| formula | space group | system | functional | remark | result | expt. |
|---|---|---|---|---|---|---|
| MoAl2 | Cmmm | - | WC | - | density of states N(E) averaged over approximately EF ± 0.2 eV 0.702 states/eV per atom | - |
| B3N2As | P3m1 | - | DFT (PBEsol) | - | density of states N(E) averaged over approximately EF ± 0.2 eV 0.103 states/eV per atom | - |
| WMoRu2 | Pmmm | - | LAK | - | density of states N(E) averaged over approximately EF ± 0.2 eV 1.003 states/eV per atom; mean carrier speed at the Fermi energy 5.032 10⁵ m/s | - |
| Zr3S4Te2 | P3m1 | -1% biaxial strain in the (0001) plane | HSE06+D3(BJ) | - | density of states N(E) averaged over approximately EF ± 0.2 eV 0.183 states/eV per atom; E_strain 2.018 meV/atom; half-trace of the in-plane stress tensor (compression negative) -1.492 GPa | - |
| ZnSc3Ru2 | P4/mmm | - | AM05 | - | density of states N(E) averaged over approximately EF ± 0.2 eV 0.632 states/eV per atom | - |
| Sr2CuO4 | I4/mmm | - | DFT (r2SCAN) | - | density of states N(E) averaged over approximately EF ± 0.2 eV 0.333 states/eV per atom | - |
| CrCo3 | Pm-3m | - | DFT (LDA) | - | density of states N(E) averaged over approximately EF ± 0.2 eV 1.401 states/eV per atom; mean carrier speed at the Fermi energy 2.205 10⁵ m/s | - |
| L12 CrPt3 | - | - | DFT (PBEsol) | - | density of states N(E) averaged over approximately EF ± 0.2 eV 1.181 states/eV per atom; spin polarization around the Fermi energy 58.36 %; maximum atom-resolved spin moment 2.686 Bohr magnetons | ordered moment = 2.22 μB (for Cr, 300 K, ordered alloy) |
| TiVZn4 | F-43m | - | DFT (LDA) | not the ground state | density of states N(E) averaged over approximately EF ± 0.2 eV 1.075 states/eV per atom; spin polarization around the Fermi energy -43.73 % | - |
| LaSc2NC2 | P-3m1 | - | HISS | - | density of states N(E) averaged over approximately EF ± 0.2 eV 0.551 states/eV per atom | - |
| Cd2Pb2BiAs3 | C2 | on the lattice of Cd2Sn2BiAs3 | r²SCAN+rVV10 | - | density of states N(E) averaged over approximately EF ± 0.2 eV 0.056 states/eV per atom | - |
| Cu3Sc | I4/mmm | - | DFT (PBEsol) | - | density of states N(E) averaged over approximately EF ± 0.2 eV 0.451 states/eV per atom; mean carrier speed at the Fermi energy 5.008 10⁵ m/s; Drude ħω_p (rms average over x, y and z) 4.976 eV; in-plane Drude plasma frequency 5.480 eV; Drude plasma energy ħω_p along the c axis 3.773 eV; bulk resistivity × MFP, directional mean 11.37 10⁻¹⁶ Ω m² | - |